First-principles data

crystal  symmetry  system  theory  distance between the Ge-Ge neighbours that the load stretches most (at 17.5% shear strain) [Å]  distance between the Ge-Ge neighbours that the load stretches most (at 21% shear strain) [Å]  distance between the Ge-Ge neighbours that the load stretches most (at 24.5% shear strain) [Å]  distance between the Ge-Ge neighbours that the load stretches most (at 25.9% shear strain) [Å]  distance between the Ge-Ge neighbours that the load stretches most (at 28% shear strain) [Å]  distance between the Ge-Ge neighbours that the load stretches most (at 31.5% shear strain) [Å]
Ge  Fd-3m  ordered alloy with In on 1 of 16 Ge sites, neutral Ge15In cell of symmetry F-43m, in shear on (111) along [11-2], other stresses relaxed  DFT-r2SCAN  2.501  2.514  2.526  2.531  2.536  2.546